| Crystal | Space group | experimental value | Method | Result |
|---|---|---|---|---|
| ordered Hf₀.₅Ti₀.₅Ge₂ | Amm2 | - | r2SCAN | mass density 8.44 g/cm^3; energy relative to competing phases 52 meV atom⁻¹; cohesive energy Ec 4.86 eV atom⁻¹; DOS at EF 0.27 per eV per atom |
| Ti5NbC5 | C2/m | - | r2SCAN | mass density 5.25 g/cm^3; energy relative to competing phases 33 meV atom⁻¹; cohesive energy Ec 7.07 eV atom⁻¹; DOS at EF 0.34 per eV per atom |
| Cu₂GeTe₂S | Cc | - | r2SCAN+rVV10 | mass density 5.76 g/cm^3; energy relative to competing phases 69 meV atom⁻¹; cohesive energy Ec 3.55 eV atom⁻¹; DOS at EF 0.09 per eV per atom |
| zircon-type lutetium orthovanadate | - | density = 6.266 g/cm³ (zircon-type, single crystal, 296 K, X-ray density, single-crystal X-ray diffraction) | r2SCAN | mass density 6.26 g/cm^3; energy relative to competing phases -207 meV atom⁻¹; cohesive energy Ec 6.61 eV atom⁻¹ |
| ScTaRu₂ | Fm-3m | - | PBEsol | mass density 11.44 g/cm^3; energy relative to competing phases -55 meV atom⁻¹; DOS at EF 0.11 per eV per atom |
| Cd₃Ni₃(AsO₄)₄ | P2₁/c | - | r2SCAN+U | mass density 5.30 g/cm^3; energy relative to competing phases 35 meV atom⁻¹ |
| Na₃VOS₃ | Pnma | - | r2SCAN+rVV10 | mass density 2.34 g/cm^3; energy relative to competing phases -24 meV atom⁻¹; cohesive energy Ec 4.12 eV atom⁻¹ |
| Cs2SnGe3O9 | P63/m | - | r2SCAN | mass density 5.09 g/cm^3; energy relative to competing phases -40 meV atom⁻¹; cohesive energy Ec 4.72 eV atom⁻¹ |